According to r2SCAN+U, NaCaMgCrSi4O12 (C2, monoclinic) has a μ0M of 0.16 T.
At the r2SCAN+U level, Gd3Fe5O12 (Ia-3d, cubic) shows a μ0M of 0.77 T. As measured, it has a saturation magnetisation of 0.76 T (0 K).
According to r2SCAN+U, YBi2MnO6 (P1) has a μ0M of 0.32 T.
According to r2SCAN+rVV10, Y8Bi3Sb3 (C2, monoclinic) has a μ0M of 0.16 T and a spin polarization at EF of -11 %.
At the r2SCAN+U level, PaU4O10 (I4/m) shows a μ0M of 0.51 T and a spin polarization at EF of 100 %.
At the DFT (r2SCAN) level, Sr12InGa6 (Im-3, cubic) shows a μ0M of 0.059 T and a spin polarization at EF of 47 %.
According to DFT (r2SCAN), U2VS6 (P2_1/c, monoclinic) has a μ0M of 0.32 T and a spin polarization at EF of 100 %.
At the DFT (r2SCAN) level, ScZr3Fe8 (R3m) shows a μ0M of 0.92 T and a spin polarization at EF of 1 %.